Within ωB97M-V//ωB97X-D3(BJ), the gas-phase reaction IrI3⁻ → IrI2⁻ + I (remark: not checked against measurements; includes a large, rough spin-orbit shift; a ground state's spin is unsure) is found to have a dissociation energy at 0 K of 1.63 eV.
the gas-phase reaction HfCp(OEt)3 → HfCp(OEt)2 + OEt was studied in a collision-limit estimate on ωB97M(2)//PBE0-D3(BJ) (remark: not checked against measurements), where its log10 of an upper bound on the high-pressure rate constant in s⁻¹ (200 °C) equals -31.7, its log10 of an upper bound on the high-pressure rate constant in s⁻¹ (300 °C) equals -22.6 and its log10 of an upper bound on the high-pressure rate constant in s⁻¹ (400 °C) equals -16.2.
Within harmonic transition-state theory on rev-vdW-DF2, the reaction SiHCl2* → SiCl2* + H* on Rh(111) (remark: this method missed its lab check on barriers; the saddle is mainly another motion than the bond's breaking) is found to have a log10 of the forward rate constant in s⁻¹ (200 °C) of 11.0, a log10 of the forward rate constant in s⁻¹ (300 °C) of 11.3, a log10 of the forward rate constant in s⁻¹ (400 °C) of 11.5 and a log10 of the backward rate constant in s⁻¹ (300 °C, per site at unit coverages) of 4.1.
Vacancy-mediated zinc diffusion on the aluminum sublattice in aluminum (Al) (Fm$\bar{3}$m) (path: the lowest for long-range travel) was studied in RPBE, where its migration barrier equals 0.57 eV.
a parallel bilayer of MoS2 in AbA AbA stacking (at +2% biaxial strain, sites lettered from the bottom, anions in capitals) was studied in r²SCAN+rVV10 (remark: not checked against measurements), where its energy relative to AbA BcB stacking equals 73.22 meV per unit cell and its interlayer spacing between the facing atomic planes equals 3.711 Å.
Within DFT (r2SCAN), a freestanding 1.17-nm-thick (11$\bar{2}$0)-oriented thin film of tungsten carbide (WC) (P$\bar{6}$m2) (8 atomic layers, 300 K, current along [0001], by projection on atomic spheres) (remark: magnetic here, unlike the bulk, perhaps spuriously; functionals differ widely on its moments) is found to have a share of the ballistic conductance (layer 1 from the top, W/C) of 23.2 %, a share of the ballistic conductance (layer 2 from the top, W/C) of 13.0 %, a share of the ballistic conductance (layer 3 from the top, W/C) of 9.1 % and a share of the ballistic conductance (layer 4 from the top, W/C) of 4.7 %.
Within ωB97M-V/SMD//B3LYP-D4 with 12 explicit outer waters, the aqueous [Ni(OH)(H$_{2}$O)$_{5}$]²⁺ ion (octahedral, quartet) (remark: a ligand is largely a radical, so the oxidation state is only formal) is found to have a mean total intrinsic atomic orbital charge on the outer waters of 0.66 e.
A surface Si atom (bonded to 4 Ni and Si, and to O of the adsorbate; 0.1 Å above the adsorbate-free surface's top heavy atom) beside intact adsorbed HCOOH on bare (010) surface of NiSi (space group Pnma, b < a and b < c) (coverage 0.89 per nm²) was studied in r²SCAN+rVV10 (remark: the thin slab distorts; the surface is metastable, as it has a lower form), where its shortest bond length Si-Ni equals 2.28 Å, its longest bond length Si-Ni equals 2.41 Å, its bond length Si-Si equals 2.48 Å and its bond length Si-O (to the adsorbate) equals 1.69 Å.
Within r²SCAN+rVV10, EtOH adsorbed on Ru(0001), with a full layer of H in fcc hollows (coverage 0.99 per nm², intact) is found to have a shortest nonbonded distance from adsorbate O to surface Ru of 3.16 Å.
The reaction MoCp2H2 → C10H11Mo* + H* (by C-H scission; MoCp2H2 = bis(cyclopentadienyl)dihydridomolybdenum) on bare Mo(110) surface (1.12 nm² cell) was studied in r²SCAN+rVV10 (remark: this method missed its lab check on barriers), where its transition-state energy (relative to the separated reactants) equals -3.10 eV.
Within RPBE//r²SCAN+rVV10, the etch step (*Ge)(*GeH)(*Si)SiH + H2O(g) → (*GeH)(*Si)SiH(OH) + *GeH (H2O breaking the Si-Ge back bond) on Si$_{0.5}$Ge$_{0.5}$(100)-(2×1):H (one H per dimer atom) (at the Si that starts bonded to H at 1.49, Si at 2.36, Ge at 2.40 and Ge at 2.45 Å, whose 2.40 Å bond breaks, 1.22 nm² cell) (remark: r2SCAN+rVV10 missed its lab check on barriers; one random arrangement of the alloy) is found to have an activation barrier (from the adsorbed state) of 1.46 eV, a transition-state energy (relative to the separated reactants) of 1.54 eV, a reverse barrier of 1.02 eV and an overall barrier (largest rise from any state to a later one) of 1.54 eV.
Within r²SCAN on r²SCAN+rVV10 geometries, a C atom (bonded to 3 H and N; one of 4 alike) of intact adsorbed SiH2(NMe2)2 on clean Si(100)-p(2×2) surface with asymmetric dimers (coverage 0.85 per nm²) (remark: partly dissociated, with a bond stretched by over 18%) is found to have a Bader charge of C (ground state) of 0.35 e, a Bader charge of C (with the core hole, counting its charge) of -0.81 e, an adsorbate's gain of Bader electrons with the core hole (which overstates the charge transfer) of 0.35 and a range of the initial-state C 1s shifts over the like atoms (highest less lowest) of 0.10 eV.
An O atom (neighbours Ga at 1.84 Å (which has 4 O), Ga at 1.85 Å (4 O), Zn at 1.99 Å (4 O)) in amorphous multicomponent oxide with In, Ga and Zn cations in a mole ratio of 1:2:1 (defect-free, quenched sample 1, 1 eV broadening, energy scale calibrated to ZnO's measured peak) was studied in r²SCAN with half a core hole (remark: not checked against measurements; a learned potential made the glass), where its peak cross-section of the O K-edge absorption (1st of 2 peaks) equals 1.34 Mb and its peak cross-section of the O K-edge absorption (2nd of 2 peaks) equals 0.49 Mb.
The W-B pair (W on Cu's site and interstitial B) in Cu (Fm-3m) (108-site supercell, 4.12 Å apart, sharing 1 host neighbour, B beside 6 Cu) was studied in DFT (r2SCAN), where its change in the relaxation volume on pairing equals 0.1 Å³, its largest displacement of a host atom equals 0.22 Å, its Bader charge of W equals 0.55 e, its shortest W-Cu distance equals 2.54 Å, its displacement of W off the lattice site equals 0.03 Å and its Bader charge of B equals -0.25 e.
Within rev-vdW-DF2, the MnP-type RhSi(011) slab in which one Rh atom 0.8 Å below the Si-terminated surface is replaced by Pt (axes b < a < c) is found to have a height of Pt above the clean surface's top atoms of -0.63 Å, a displacement of Pt from the lattice site of 0.16 Å, a distance from Pt to the nearest Si of 2.42 Å, a distance from Pt to the nearest Rh of 2.80 Å, a Bader charge of Pt of -1.07 e and a largest displacement of a host atom of 0.11 Å.
Within dielectric-dependent range-separated hybrid r²SCAN, Se-substitutional In in freestanding ML 2H-MoSe$_{2}$ is found to have a most stable charge with Fermi level in mid gap of 0.00 e, a highest stable charge of 1 e and a lowest stable charge of -1 e.
an isolated pair of neutral H and Br atoms (lowest electronic state found, the interaction energy over the bare nuclei's repulsion) was studied in scalar-relativistic r²SCAN (remark: not checked against measurements), where its screening function (0.6 Å apart) equals 0.0567, its screening function (0.7 Å apart) equals 0.0364, its screening function (0.8 Å apart) equals 0.0211, its screening function (0.9 Å apart) equals 0.00988, its screening function (1 Å apart) equals 0.00187 and its screening function (1.1 Å apart) equals -0.00370.
Within B3LYP-D4/C-PCM with no outer waters, aqueous [Fe(OH)(H2O)5]²⁺ (octahedral, sextet) is found to have a O-H bond length of the most positive H of 0.973 Å, a zero-point energy of 355.4 kJ/mol and a coordination number of Fe of 6.
the gas-phase dissociative electron attachment e⁻ + Sb(OEt)2 → Sb(OEt) + OEt⁻ was studied in CCSD(T)//ωB97X-D3(BJ) (remark: not checked against measurements), where its thermochemical threshold energy at 0 K equals 1.25 eV.
Within DD-PBE0, amorphous InGaZnO$_{4}$ (quenching rate = 3 K/ps) with one O atom replaced by F (at an O site originally bonded to Ga at 1.89 Å, Ga at 1.89 Å, Ga at 1.92 Å, Fermi level at the conduction band minimum, against ½F2 and ½O2) (remark: a learned potential made the glass; not checked against measurements; one site in one model; includes a lasting rearrangement of the glass) is found to have a formation energy (charge +1) of -0.65 eV and a formation energy (charge -1) of -0.13 eV.
Within harmonic transition-state theory on rev-vdW-DF2, the elementary step SiBrI* + * → SiI* + Br* on tetragonal WSi$_{2}$(112) with Si termination (remark: this method missed its lab check on barriers) is found to have a log10 of the forward rate constant in s⁻¹ (200 °C) of 9.7, a log10 of the forward rate constant in s⁻¹ (300 °C) of 10.2, a log10 of the forward rate constant in s⁻¹ (400 °C) of 10.5 and a log10 of the backward rate constant in s⁻¹ (300 °C, per site at unit coverages) of 7.3.
Within PW6B95-D3(BJ)//ωB97X-D3(BJ), the gas-phase ligand-exchange reaction SiH$_{2}$Cl$_{2}$ + SiH$_{3}$N(CH$_{3}$)$_{2}$ → SiHCl$_{2}$N(CH$_{3}$)$_{2}$ + SiH$_{4}$ (remark: not checked against measurements) is found to have a reaction enthalpy at 298 K of -32.9 kJ/mol.
C$_{\mathrm{Si}}$-C$_{\mathrm{Si}}$ in beta-silicon nitride (charge -1, spin 1/2, about C1 symmetry, nucleus: C with 3 N at 1.45 to 1.47 Å, part of the defect and with the most spin) was studied in r²SCAN on HSE06 geometries (remark: this charge is never the stable one), where its net spin on the atom (in its Voronoi cell) equals 0.654 electrons.
An O atom (bonded to 2 Si at 1.58 to 1.75 Å with an angle of 155°; 2.3 Å from the defect's centre; 1.6 Å into the amorphous SiO2 from the interface at the C face (000-1) of 4H-SiC) at interstitial H (charge -1; 1.7 Å into the amorphous SiO2 from the interface at the C face (000-1) of 4H-SiC) in a stack of SiO$_{2}$/4H-SiC (polar faces) was studied in HSE06 ΔSCF (remark: atoms' shifts narrowly missed their lab check; one small model of the interface; atoms move off their sites), where its core-level O 1s binding-energy shift (relative to the same atom without the defect) equals -1.80 eV.